{"formula": "La2MgPt3Al4", "sg": "P-4m2", "xc": "r2SCAN", "ε_2^inter(0.5 eV)": 89, "ε_2^inter(0.75 eV)": 48, "ε_2^inter(1 eV)": 30, "ε_2^inter(1.25 eV)": 22, "ε_2^inter(1.5 eV)": 22, "ε_2^inter(2 eV)": 13}
{"formula": "VCrB4", "sg": "Immm", "xc": "r2SCAN", "ε_2^inter(3 eV)": 12, "ε_2^inter(5 eV)": 8.3}
{"formula": "Tb4IrIn", "sg": "F-43m", "xc": "r2SCAN", "ε_2^inter(3 eV)": 14, "ε_2^inter(5 eV)": 7.9}
{"formula": "Mg4Ir2B3", "sg": "C2/m", "xc": "r2SCAN", "ε_2^inter(3 eV)": 10, "ε_2^inter(5 eV)": 8.1}
{"formula": "ZnAu2SiTe4", "sg": "I-42m", "xc": "r2SCAN+rVV10", "ε_2^inter(3 eV)": 11, "ε_2^inter(5 eV)": 8.9}
{"formula": "Mg3Ir8B6", "sg": "Fmmm", "xc": "r2SCAN", "ε_2^inter(0.5 eV)": 35, "ε_2^inter(0.75 eV)": 37, "ε_2^inter(1 eV)": 26, "ε_2^inter(1.25 eV)": 20, "ε_2^inter(1.5 eV)": 20, "ε_2^inter(2 eV)": 18}
{"formula": "Ca3YIn12", "sg": "P4/mmm", "xc": "r2SCAN", "ε_2^inter(3 eV)": 5.8, "ε_2^inter(5 eV)": 5.6}
{"formula": "NiPd2Pt", "sg": "P4mm", "xc": "r2SCAN", "ε_2^inter(0.5 eV)": 132, "ε_2^inter(0.75 eV)": 70, "ε_2^inter(1 eV)": 46, "ε_2^inter(1.25 eV)": 32, "ε_2^inter(1.5 eV)": 28, "ε_2^inter(2 eV)": 17}
{"formula": "SrLa2AlN", "sg": "P4/mmm", "xc": "r2SCAN+rVV10", "ε_2^inter(0.5 eV)": 24, "ε_2^inter(0.75 eV)": 16, "ε_2^inter(1 eV)": 18, "ε_2^inter(1.25 eV)": 20, "ε_2^inter(1.5 eV)": 18, "ε_2^inter(2 eV)": 18}
{"formula": "Ir2ZnIn4", "sg": "R-3m", "xc": "r2SCAN", "ε_2^inter(3 eV)": 10, "ε_2^inter(5 eV)": 5.4}
{"formula": "La5NiGa2", "sg": "Pbam", "xc": "r2SCAN", "ε_2^inter(0.5 eV)": 84, "ε_2^inter(0.75 eV)": 60, "ε_2^inter(1 eV)": 40, "ε_2^inter(1.25 eV)": 33, "ε_2^inter(1.5 eV)": 26, "ε_2^inter(2 eV)": 20}
{"formula": "Ni8AlGe2", "sg": "Immm", "xc": "r2SCAN", "ε_2^inter(3 eV)": 9.0, "ε_2^inter(5 eV)": 7.7}
{"formula": "BaPt2Al", "sg": "R-3m", "xc": "r2SCAN", "ε_2^inter(0.5 eV)": 47, "ε_2^inter(0.75 eV)": 31, "ε_2^inter(1 eV)": 27, "ε_2^inter(1.25 eV)": 24, "ε_2^inter(1.5 eV)": 15, "ε_2^inter(2 eV)": 13}
{"formula": "Sr2IrP", "sg": "P21/m", "xc": "r2SCAN+rVV10", "ε_2^inter(3 eV)": 10, "ε_2^inter(5 eV)": 5.2}
{"formula": "LaPd8", "sg": "I4/mmm", "xc": "r2SCAN", "ε_2^inter(3 eV)": 11, "ε_2^inter(5 eV)": 8.5}
{"formula": "LaMnPdSi2", "sg": "I-4m2", "xc": "r2SCAN", "ε_2^inter(3 eV)": 12, "ε_2^inter(5 eV)": 8.6}
{"formula": "VMo2Rh3", "sg": "Cmmm", "xc": "r2SCAN", "ε_2^inter(0.5 eV)": 50, "ε_2^inter(0.75 eV)": 31, "ε_2^inter(1 eV)": 38, "ε_2^inter(1.25 eV)": 44, "ε_2^inter(1.5 eV)": 44, "ε_2^inter(2 eV)": 44}
{"formula": "Zr2Ir2In", "sg": "P4/mbm", "xc": "r2SCAN", "ε_2^inter(3 eV)": 17, "ε_2^inter(5 eV)": 14}
{"formula": "Hf2Pd6Au", "sg": "C2/m", "xc": "r2SCAN", "ε_2^inter(3 eV)": 18, "ε_2^inter(5 eV)": 9.8}
{"formula": "hexagonal Laves phase LaOs2", "xc": "r2SCAN", "ε_2^inter(3 eV)": 21, "ε_2^inter(5 eV)": 11}
{"formula": "Sr2Pt4Ga3P", "sg": "P-4m2", "xc": "r2SCAN", "ε_2^inter(0.5 eV)": 38, "ε_2^inter(0.75 eV)": 42, "ε_2^inter(1 eV)": 30, "ε_2^inter(1.25 eV)": 32, "ε_2^inter(1.5 eV)": 30, "ε_2^inter(2 eV)": 16}
{"formula": "TiCoRuSi", "sg": "F-43m", "xc": "r2SCAN", "ε_2^inter(0.5 eV)": 28, "ε_2^inter(0.75 eV)": 17, "ε_2^inter(1 eV)": 5.3, "ε_2^inter(1.25 eV)": 8.5, "ε_2^inter(1.5 eV)": 13, "ε_2^inter(2 eV)": 12}
{"formula": "SrLa3Co", "sg": "Cmmm", "xc": "r2SCAN", "ε_2^inter(0.5 eV)": 80, "ε_2^inter(0.75 eV)": 48, "ε_2^inter(1 eV)": 32, "ε_2^inter(1.25 eV)": 25, "ε_2^inter(1.5 eV)": 20, "ε_2^inter(2 eV)": 17}
{"formula": "Ba2Pt3Zn", "sg": "Pmm2", "xc": "r2SCAN", "ε_2^inter(3 eV)": 12, "ε_2^inter(5 eV)": 5.9}
{"formula": "Na2ZrSnSe4", "sg": "P2/m", "xc": "r2SCAN+rVV10", "ε_2^inter(0.5 eV)": 0.34, "ε_2^inter(0.75 eV)": 0.22, "ε_2^inter(1 eV)": 1.6, "ε_2^inter(1.25 eV)": 5.6, "ε_2^inter(1.5 eV)": 11, "ε_2^inter(2 eV)": 5.8}
{"formula": "Sc2Co3Cu", "sg": "R-3m", "xc": "r2SCAN", "ε_2^inter(3 eV)": 15, "ε_2^inter(5 eV)": 8.1}
{"formula": "Sr3Pd4In4", "sg": "Immm", "xc": "r2SCAN", "ε_2^inter(3 eV)": 11, "ε_2^inter(5 eV)": 3.2}
{"formula": "Y6PdAu5", "sg": "Cmmm", "xc": "r2SCAN", "ε_2^inter(3 eV)": 6.0, "ε_2^inter(5 eV)": 8.3}
{"formula": "CaRhPtSi2", "sg": "I-4m2", "xc": "r2SCAN", "ε_2^inter(3 eV)": 10, "ε_2^inter(5 eV)": 6.0}
{"formula": "V6SiC4", "sg": "Cmcm", "xc": "r2SCAN", "ε_2^inter(3 eV)": 15, "ε_2^inter(5 eV)": 11}
{"formula": "SrCu4P2", "sg": "R-3m", "xc": "r2SCAN", "ε_2^inter(3 eV)": 11, "ε_2^inter(5 eV)": 7.4}
{"formula": "ZrSiSb2", "sg": "Pm", "xc": "r2SCAN", "ε_2^inter(3 eV)": 27, "ε_2^inter(5 eV)": 13}